The La-Ta pair (LaHf–TaHf) in HfO2 (hafnia) (space group Pca21) (charge +1, spin 1/2, about C1 symmetry, nucleus: O with 1 O at 2.07 Å, 2 Hf at 2.08 to 2.09 Å and 1 La at 2.31 Å, with the most spin) was studied in r2SCAN on HSE06 geometries (remark: a lower, rearranged state exists; the electron may be partly the host's own; in a test radical the isotropic part was over 25% off the all-electron value), where its a_iso(¹⁷O) equals -81.9 MHz and its A_dip(¹⁷O) (A∥ = A_iso + 2A_dip) equals -80.1 MHz. Within PBEsol on HSE06 geometries, the Hf-Li pair (Hf_Si–Li_i) in α-quartz silica (charge 0, spin 1/2, about C2 symmetry, nucleus: O with 2 Si at 1.61 Å, 3.43 Å from the atom with the most spin, mean of 2 alike) (remark: this charge is never the stable one) is found to have an a_iso(¹⁷O) of -31.2 MHz, an A_dip(¹⁷O) (A∥ = A_iso + 2A_dip) of -0.89 MHz, a ¹⁷O quadrupole coupling constant of -5.24 MHz and a net unpaired spin inside the atomic Voronoi polyhedron of 0.036 electrons. Hf-site Co (CoHf) in ordered Hf0.5Zr0.5O2 (space group Pc) (polar orthorhombic phase, Hf and Zr in alternate (001) planes, charge +1, spin 1, about C1 symmetry, nucleus: O with 1 Co at 1.89 Å, 1 Zr at 2.48 Å and 1 Hf at 2.55 Å, 1.89 Å from the atom with the most spin) was studied in HSE06 hybrid DFT (remark: a lower, rearranged state exists; the ground state is unsure), where its a_iso(¹⁷O) equals -29.6 MHz, its A_dip(¹⁷O) (A∥ = A_iso + 2A_dip) equals -64.0 MHz, its ¹⁷O quadrupole coupling constant equals -12.6 MHz, its asymmetry of the EFG tensor equals 0.72, its net unpaired spin inside the atomic Voronoi polyhedron equals 0.871 electrons and its atomic s spin population ρs (PAW sphere) equals 0.013 electrons. C on O's site next to Hf on Zr's site in monoclinic ZrO2 (space group P21/c) (charge +3, spin 1/2, on the O site with 3 Zr at a mean 2.09 Å, about C1 symmetry, nucleus: O with 1 C at 1.39 Å and 3 Zr at 2.21 to 2.63 Å, 1.39 Å from the atom with the most spin) was studied in r2SCAN on HSE06 geometries (remark: in a test radical the isotropic part was over 25% off the all-electron value), where its a_iso(¹⁷O) equals -18.7 MHz and its A_dip(¹⁷O) (A∥ = A_iso + 2A_dip) equals -13.9 MHz. Within DD-PBE0 on HSE06 geometries, the La-P pair (LaHf–PSi) in HfSiO4 (hafnium silicate) (space group I41/amd) (charge -1, spin 1/2, about C1 symmetry, nucleus: O with 1 P at 1.68 Å and 2 Hf at 2.11 to 2.18 Å, 1.68 Å from the atom with the most spin) (remark: this charge is never the stable one) is found to have an a_iso(¹⁷O) of -130 MHz, an A_dip(¹⁷O) (A∥ = A_iso + 2A_dip) of -25.2 MHz, a ¹⁷O quadrupole coupling constant of -4.33 MHz and a net unpaired spin inside the atomic Voronoi polyhedron of 0.159 electrons. The La-Y pair (LaAl–YAl) in corundum (aluminum oxide) (charge +1, spin 1/2, about C1 symmetry, nucleus: O with 4 Al at 1.82 to 1.98 Å, 2.76 Å from the atom with the most spin) was studied in r2SCAN on HSE06 geometries (remark: in a test radical the isotropic part was over 25% off the all-electron value), where its a_iso(¹⁷O) equals -4.19 MHz and its A_dip(¹⁷O) (A∥ = A_iso + 2A_dip) equals -4.19 MHz. Within DD-PBE0 on HSE06 geometries, the Be-Li pair (Be_Ga–Li_i) in β-gallium(III) oxide (space group C2/m) (charge +1, spin 1/2, on the Ga site with 4 O at a mean 1.84 Å, about Cs symmetry, nucleus: O with 1 Be at 1.56 Å and 2 Ga at 1.83 to 1.94 Å, 2.93 Å from the atom with the most spin, mean of 2 alike) is found to have an a_iso(¹⁷O) of -3.50 MHz, an A_dip(¹⁷O) (A∥ = A_iso + 2A_dip) of -4.25 MHz, a ¹⁷O quadrupole coupling constant of 5.18 MHz and a net unpaired spin inside the atomic Voronoi polyhedron of 0.022 electrons. Within r2SCAN on HSE06 geometries, the F-Sc pair (FO–ScMg) in B1 magnesium oxide (charge 0, spin 1, about Cs symmetry, nucleus: O with 5 Mg at 2.05 to 2.11 Å and 1 Sc at 2.26 Å, 2.26 Å from the atom with the most spin) (remark: the ground state is unsure; in a test radical the isotropic part was over 25% off the all-electron value) is found to have an a_iso(¹⁷O) of -9.51 MHz and an A_dip(¹⁷O) (A∥ = A_iso + 2A_dip) of -0.84 MHz. Within r2SCAN on HSE06 geometries, Ti-site Ru (RuTi) in tetragonal STO (charge +1, spin 3/2, about C1 symmetry, nucleus: O with 1 Ru at 1.91 Å, 1 Ti at 2.07 Å and 2 Sr at 2.66 to 2.74 Å, 1.91 Å from the atom with the most spin) (remark: some of the distortion may be the host's own; in a test radical the isotropic part was over 25% off the all-electron value) is found to have an a_iso(¹⁷O) of -7.00 MHz and an A_dip(¹⁷O) (A∥ = A_iso + 2A_dip) of 4.94 MHz. Within DD-PBE0 on HSE06 geometries, the Hf-H pair (Hf_Y–H_i) in cubic yttria (space group Ia-3) (charge +1, spin 1/2, on the Y site with 6 O at a mean 2.28 Å, about C1 symmetry, nucleus: O with 4 Y at 2.26 to 2.33 Å and 1 H at 2.48 Å, 2.48 Å from the atom with the most spin) (remark: this charge is never the stable one) is found to have an a_iso(¹⁷O) of -14.2 MHz, an A_dip(¹⁷O) (A∥ = A_iso + 2A_dip) of -9.39 MHz, a ¹⁷O quadrupole coupling constant of -1.12 MHz and a net unpaired spin inside the atomic Voronoi polyhedron of 0.053 electrons. The Cu-Mg pair (CuZn–MgZn) in wurtzite zinc oxide (charge 0, spin 1/2, about C1 symmetry, nucleus: O with 1 Mg at 1.95 Å, 1 Cu at 1.97 Å and 2 Zn at 1.97 to 1.98 Å, 1.97 Å from the atom with the most spin) was studied in HSE06 hybrid DFT, where its a_iso(¹⁷O) equals -11.9 MHz, its A_dip(¹⁷O) (A∥ = A_iso + 2A_dip) equals -7.54 MHz, its ¹⁷O quadrupole coupling constant equals 2.37 MHz, its asymmetry of the EFG tensor equals 0.53, its net unpaired spin inside the atomic Voronoi polyhedron equals 0.038 electrons and its atomic s spin population ρs (PAW sphere) equals 0.002 electrons.